DFT results

| formula | symmetry | system | method | remark | result |
|---|---|---|---|---|---|
| Pd5HgP | P4/mmm, no. 123 | r2SCAN-relaxed structure | GGA-PBEsol | - | product ρλ of resistivity and mean free path (constant mean free path, along a) 14.6 ×10⁻¹⁶ Ω m²; product ρλ of resistivity and mean free path (constant mean free path, along c) 12.7 ×10⁻¹⁶ Ω m²; product ρλ of resistivity and mean free path (constant mean free path, from the conductivity's mean over directions) 13.9 ×10⁻¹⁶ Ω m² |
| Zr2NiAs2 | P6_3/mmc, no. 194 | r2SCAN-relaxed structure | LAK | - | product ρλ of resistivity and mean free path (constant mean free path, along a) 46.0 ×10⁻¹⁶ Ω m²; product ρλ of resistivity and mean free path (constant mean free path, along c) 44.2 ×10⁻¹⁶ Ω m²; product ρλ of resistivity and mean free path (constant mean free path, from the conductivity's mean over directions) 45.4 ×10⁻¹⁶ Ω m² |
| Zr2Cd | I4/mmm, no. 139 | r2SCAN-relaxed structure | LAK | - | product ρλ of resistivity and mean free path (constant mean free path, along a) 12.1 ×10⁻¹⁶ Ω m²; product ρλ of resistivity and mean free path (constant mean free path, along c) 18.9 ×10⁻¹⁶ Ω m²; product ρλ of resistivity and mean free path (constant mean free path, from the conductivity's mean over directions) 13.7 ×10⁻¹⁶ Ω m² |
| La3B2N4 | Immm, no. 71 | r2SCAN-optimized geometry with lattice parameters a < b < c | r²SCAN | - | product ρλ of resistivity and mean free path (constant mean free path, along a) 32.8 ×10⁻¹⁶ Ω m²; product ρλ of resistivity and mean free path (constant mean free path, along b) 42.8 ×10⁻¹⁶ Ω m²; product ρλ of resistivity and mean free path (constant mean free path, along c) 76.3 ×10⁻¹⁶ Ω m²; product ρλ of resistivity and mean free path (constant mean free path, from the conductivity's mean over directions) 44.8 ×10⁻¹⁶ Ω m² |
| CaBe2Ge2-type SrPd2Sb2 | - | r2SCAN-relaxed structure | LAK | - | product ρλ of resistivity and mean free path (constant mean free path, along a) 14.3 ×10⁻¹⁶ Ω m²; product ρλ of resistivity and mean free path (constant mean free path, along c) 43.4 ×10⁻¹⁶ Ω m²; product ρλ of resistivity and mean free path (constant mean free path, from the conductivity's mean over directions) 18.4 ×10⁻¹⁶ Ω m² |
| IrIn3 | Pnma, no. 62 | structure optimized with r2SCAN, axes chosen so that b > a > c | LAK | - | product ρλ of resistivity and mean free path (constant mean free path, along a) 23.6 ×10⁻¹⁶ Ω m²; product ρλ of resistivity and mean free path (constant mean free path, along b) 20.8 ×10⁻¹⁶ Ω m²; product ρλ of resistivity and mean free path (constant mean free path, along c) 23.1 ×10⁻¹⁶ Ω m²; product ρλ of resistivity and mean free path (constant mean free path, from the conductivity's mean over directions) 22.4 ×10⁻¹⁶ Ω m² |
| beta-MoB | - | - | r2SCAN with spin–orbit coupling | not checked against measurements | product ρλ of resistivity and mean free path (constant mean free path, along a) 9.26 ×10⁻¹⁶ Ω m²; product ρλ of resistivity and mean free path (constant mean free path, along b) 7.88 ×10⁻¹⁶ Ω m²; product ρλ of resistivity and mean free path (constant mean free path, along c) 5.71 ×10⁻¹⁶ Ω m²; product ρλ of resistivity and mean free path (constant mean free path, averaged over directions) 7.32 ×10⁻¹⁶ Ω m² |
| Mg5Ga2 | Ibam, no. 72 | structure optimized with r2SCAN, axes chosen so that b > a > c | r²SCAN | - | product ρλ of resistivity and mean free path (constant mean free path, along a) 16.2 ×10⁻¹⁶ Ω m²; product ρλ of resistivity and mean free path (constant mean free path, along b) 14.8 ×10⁻¹⁶ Ω m²; product ρλ of resistivity and mean free path (constant mean free path, along c) 15.8 ×10⁻¹⁶ Ω m²; product ρλ of resistivity and mean free path (constant mean free path, from the conductivity's mean over directions) 15.6 ×10⁻¹⁶ Ω m² |
| CoPtO2 | R-3m | r2SCAN structure | r²SCAN | - | product ρλ of resistivity and mean free path (constant mean free path, along a) 14.7 ×10⁻¹⁶ Ω m²; product ρλ of resistivity and mean free path (constant mean free path, along c) 34800 ×10⁻¹⁶ Ω m²; product ρλ of resistivity and mean free path (constant mean free path, from the conductivity's mean over directions) 22.1 ×10⁻¹⁶ Ω m² |
| BaZn2 | C2/c, no. 15 | r²SCAN geometry, cell setting with c < b < a | r²SCAN | in the main functional it relaxed into a higher symmetry | product ρλ of resistivity and mean free path (constant mean free path, from the conductivity's mean over directions) 21.3 ×10⁻¹⁶ Ω m² |
| C15 YNi2 | - | r2SCAN-relaxed structure | r2SCAN with spin–orbit coupling | - | product ρλ of resistivity and mean free path (constant mean free path) 23.0 ×10⁻¹⁶ Ω m² |
| TiGeSb | P4/nmm, no. 129 | r2SCAN-relaxed structure | GGA-PBEsol | - | product ρλ of resistivity and mean free path (constant mean free path, along a) 12.7 ×10⁻¹⁶ Ω m²; product ρλ of resistivity and mean free path (constant mean free path, along c) 47.8 ×10⁻¹⁶ Ω m²; product ρλ of resistivity and mean free path (constant mean free path, from the conductivity's mean over directions) 16.9 ×10⁻¹⁶ Ω m² |
| Ru3Al2B2 | Cmmm, no. 65 | structure optimized with r2SCAN, axes chosen so that b > a > c | HSE | - | product ρλ of resistivity and mean free path (constant mean free path, along a) 15.6 ×10⁻¹⁶ Ω m²; product ρλ of resistivity and mean free path (constant mean free path, along b) 26.2 ×10⁻¹⁶ Ω m²; product ρλ of resistivity and mean free path (constant mean free path, along c) 11.5 ×10⁻¹⁶ Ω m²; product ρλ of resistivity and mean free path (constant mean free path, from the conductivity's mean over directions) 15.8 ×10⁻¹⁶ Ω m² |
| Hf3Cu4Ge2 | P-62m, no. 189 | r2SCAN-relaxed structure | HSE | - | product ρλ of resistivity and mean free path (constant mean free path, along a) 28.7 ×10⁻¹⁶ Ω m²; product ρλ of resistivity and mean free path (constant mean free path, along c) 29.9 ×10⁻¹⁶ Ω m²; product ρλ of resistivity and mean free path (constant mean free path, from the conductivity's mean over directions) 29.1 ×10⁻¹⁶ Ω m² |
| LaIrSi | P2_13, no. 198 | r2SCAN-relaxed structure | HSE | - | product ρλ of resistivity and mean free path (constant mean free path) 34.6 ×10⁻¹⁶ Ω m² |
| B2 RhAl | - | r2SCAN-relaxed structure | r²SCAN | - | product ρλ of resistivity and mean free path (constant mean free path) 17.3 ×10⁻¹⁶ Ω m² |
| Ca2Pd3Ge | R-3m | - | GGA-PBEsol | not checked against measurements | product ρλ of resistivity and mean free path (constant mean free path, along a) 26.1 ×10⁻¹⁶ Ω m²; product ρλ of resistivity and mean free path (constant mean free path, along c) 12.2 ×10⁻¹⁶ Ω m²; product ρλ of resistivity and mean free path (constant mean free path, averaged over directions) 18.9 ×10⁻¹⁶ Ω m² |
| MgIn3 | Pm-3m, no. 221 | r2SCAN-relaxed structure | LAK | - | product ρλ of resistivity and mean free path (constant mean free path) 9.45 ×10⁻¹⁶ Ω m² |
| La5Ni6In11 | Cmmm, no. 65 | structure optimized with r2SCAN, axes chosen so that b > a > c | r²SCAN | - | product ρλ of resistivity and mean free path (constant mean free path, along a) 76.4 ×10⁻¹⁶ Ω m²; product ρλ of resistivity and mean free path (constant mean free path, along b) 83.5 ×10⁻¹⁶ Ω m²; product ρλ of resistivity and mean free path (constant mean free path, along c) 22.5 ×10⁻¹⁶ Ω m²; product ρλ of resistivity and mean free path (constant mean free path, from the conductivity's mean over directions) 43.1 ×10⁻¹⁶ Ω m² |
| AlB2-type MgB2 | P6/mmm, no. 191 | r2SCAN-relaxed structure | LAK | - | product ρλ of resistivity and mean free path (constant mean free path, along a) 8.79 ×10⁻¹⁶ Ω m²; product ρλ of resistivity and mean free path (constant mean free path, along c) 10.9 ×10⁻¹⁶ Ω m²; product ρλ of resistivity and mean free path (constant mean free path, from the conductivity's mean over directions) 9.40 ×10⁻¹⁶ Ω m² |
| A15 Nb3Ga | Pm-3n | r2SCAN structure | r2SCAN with spin–orbit coupling | the lattice has imaginary phonons at 295 K in one or more functionals | product ρλ of resistivity and mean free path (constant mean free path) 7.73 ×10⁻¹⁶ Ω m² |
| LuZnSn2 | P4/nmm | r2SCAN structure | GGA-PBEsol | - | product ρλ of resistivity and mean free path (constant mean free path, along a) 12.1 ×10⁻¹⁶ Ω m²; product ρλ of resistivity and mean free path (constant mean free path, along c) 19.5 ×10⁻¹⁶ Ω m²; product ρλ of resistivity and mean free path (constant mean free path, from the conductivity's mean over directions) 13.9 ×10⁻¹⁶ Ω m² |
| Pt3Al | P4/mbm | r2SCAN structure | r²SCAN | - | product ρλ of resistivity and mean free path (constant mean free path, along a) 12.7 ×10⁻¹⁶ Ω m²; product ρλ of resistivity and mean free path (constant mean free path, along c) 19.1 ×10⁻¹⁶ Ω m²; product ρλ of resistivity and mean free path (constant mean free path, from the conductivity's mean over directions) 14.3 ×10⁻¹⁶ Ω m² |
| FeB-type HfSi | Pnma, no. 62 | crystal structure from r²SCAN, cell edges b, c, a in order of increasing length | GGA-PBEsol | - | product ρλ of resistivity and mean free path (constant mean free path, along a) 31.3 ×10⁻¹⁶ Ω m²; product ρλ of resistivity and mean free path (constant mean free path, along b) 28.8 ×10⁻¹⁶ Ω m²; product ρλ of resistivity and mean free path (constant mean free path, along c) 32.0 ×10⁻¹⁶ Ω m²; product ρλ of resistivity and mean free path (constant mean free path, from the conductivity's mean over directions) 30.6 ×10⁻¹⁶ Ω m² |
| Li7Ge2 | Cmmm, no. 65 | structure optimized with r2SCAN, axes chosen so that b > a > c | GGA-PBEsol | - | product ρλ of resistivity and mean free path (constant mean free path, along a) 60.7 ×10⁻¹⁶ Ω m²; product ρλ of resistivity and mean free path (constant mean free path, along b) 137 ×10⁻¹⁶ Ω m²; product ρλ of resistivity and mean free path (constant mean free path, along c) 25.3 ×10⁻¹⁶ Ω m²; product ρλ of resistivity and mean free path (constant mean free path, from the conductivity's mean over directions) 47.5 ×10⁻¹⁶ Ω m² |
| HfV2H4 | I4_1/a, no. 88 | r2SCAN-relaxed structure | r²SCAN | - | product ρλ of resistivity and mean free path (constant mean free path, along a) 12.8 ×10⁻¹⁶ Ω m²; product ρλ of resistivity and mean free path (constant mean free path, along c) 17.8 ×10⁻¹⁶ Ω m²; product ρλ of resistivity and mean free path (constant mean free path, from the conductivity's mean over directions) 14.1 ×10⁻¹⁶ Ω m² |
| La7Pd3 | P63mc | r2SCAN structure | r2SCAN with spin–orbit coupling | - | product ρλ of resistivity and mean free path (constant mean free path, along a) 40.7 ×10⁻¹⁶ Ω m²; product ρλ of resistivity and mean free path (constant mean free path, along c) 23.0 ×10⁻¹⁶ Ω m²; product ρλ of resistivity and mean free path (constant mean free path, from the conductivity's mean over directions) 32.4 ×10⁻¹⁶ Ω m² |
| α-Ti3AlC2 | - | - | r2SCAN with spin–orbit coupling | not checked against measurements | product ρλ of resistivity and mean free path (constant mean free path, along a) 15.0 ×10⁻¹⁶ Ω m²; product ρλ of resistivity and mean free path (constant mean free path, along c) 66.3 ×10⁻¹⁶ Ω m²; product ρλ of resistivity and mean free path (constant mean free path, averaged over directions) 20.2 ×10⁻¹⁶ Ω m² |
| AuCu3-type YSn3 | Pm-3m | r2SCAN structure | r²SCAN | - | product ρλ of resistivity and mean free path (constant mean free path) 9.11 ×10⁻¹⁶ Ω m² |
| Hf3Ge2 | P4/mbm, no. 127 | r2SCAN-relaxed structure | HSE | - | product ρλ of resistivity and mean free path (constant mean free path, along a) 18.6 ×10⁻¹⁶ Ω m²; product ρλ of resistivity and mean free path (constant mean free path, along c) 13.4 ×10⁻¹⁶ Ω m²; product ρλ of resistivity and mean free path (constant mean free path, from the conductivity's mean over directions) 16.5 ×10⁻¹⁶ Ω m² |
| Ba3Al2Sn2 | Immm, no. 71 | r2SCAN-optimized geometry with lattice parameters a < b < c | r²SCAN | - | product ρλ of resistivity and mean free path (constant mean free path, along a) 30.2 ×10⁻¹⁶ Ω m²; product ρλ of resistivity and mean free path (constant mean free path, along b) 45.2 ×10⁻¹⁶ Ω m²; product ρλ of resistivity and mean free path (constant mean free path, along c) 407 ×10⁻¹⁶ Ω m²; product ρλ of resistivity and mean free path (constant mean free path, from the conductivity's mean over directions) 52.0 ×10⁻¹⁶ Ω m² |
| Ba2Cd3Bi4 | Cmce, no. 64 | r²SCAN meta-GGA geometry, axes labelled b, c, a from longest to shortest | HSE | without dispersion, so weakly bound layers or chains may lie too far apart | product ρλ of resistivity and mean free path (constant mean free path, along a) 19.9 ×10⁻¹⁶ Ω m²; product ρλ of resistivity and mean free path (constant mean free path, along b) 145 ×10⁻¹⁶ Ω m²; product ρλ of resistivity and mean free path (constant mean free path, along c) 65.3 ×10⁻¹⁶ Ω m²; product ρλ of resistivity and mean free path (constant mean free path, from the conductivity's mean over directions) 41.4 ×10⁻¹⁶ Ω m² |